Computed values

With LDA, we obtain for BaCaPd4As4 in I4/mmm a calculated band gap of 0.00 eV. With rev-vdW-DF2, we obtain for Ge2BiGaTe5 in P3m1 (P3m1 order with 20% unlike pairs) a calculated band gap of 0.00 eV. Calculations on Ag2HOI in Pnma, #62 with B3LYP yield a calculated band gap of 2.89 eV. With r²SCANh, we obtain for Hg2Mg2S3Se in P3m1, #156 a calculated band gap of 1.06 eV. Calculations on CdGeAs4P2 in P-6m2, #187 (at 3 GPa) with r2SCAN yield a calculated band gap of 0.00 eV. With LDA, we obtain for barium hexafluorostannate (BaSnF6) in R-3, #148 a calculated band gap of 5.18 eV. With HSE06@PBE, we obtain for GeSi2N4 in Pm, #6 (at 1.5 GPa) a calculated band gap of 5.31 eV. With revTPSS, we obtain for Sc2TaNbO8 in P2, #3 (-2.25% uniaxial strain along [001], other dimensions held) a calculated band gap of 3.85 eV. Calculations on Ga3AsSb2 in Imm2, #44 (+1% uniaxial strain along [010], other dimensions held) with BLYP yield a calculated band gap of 0.00 eV. Calculations on cubic gallium monoarsenide (+1% biaxial strain in the (110) plane) with PBE yield a calculated band gap of 0.00 eV. In the lab, unstrained GaAs (zincblende, F-43m) shows a band gap of 1.42 eV (298 K). With AM05, we obtain for LiPbTiH6 in I-4m2, #119 a calculated band gap of 0.00 eV. With HSE06@PBE, we obtain for Ga2PAs in Ima2 a calculated band gap of 1.88 eV. Measurements on GaP0.5As0.5 (alloy, F-43m) find a band gap of 2.05 eV.